1. MgTi on amorphous Al2O3: r2SCAN (remark: a learned potential made the glass) Φ_m,vac (separated metal slab) 3.40 eV, unrelaxed work of separation 1.74 J/m^2
2. Fm-3m SrS(100) on Pm-3m RbGeI3(100): r²SCAN+rVV10 work per unit area to separate the interface into two free surfaces 0.361 J/m^2, minimum distance across the interface d_min 2.53 angstrom, interface dipole potential -2.02 eV
3. B6As (01-12)/CuAlS2 (101) heterostructure: r²SCAN+rVV10 with HSE06 band edges ΔE_v (B6As relative to CuAlS2) 0.0303 eV, ΔE_c (B6As relative to CuAlS2) 0.286 eV
4. P41212 TeO2(100) on Pna21 BeSiN2(010), fit 2: r²SCAN+rVV10 work per unit area to separate the interface into two free surfaces 1.31 J/m^2, minimum distance across the interface d_min 1.67 angstrom, interface dipole potential -0.906 eV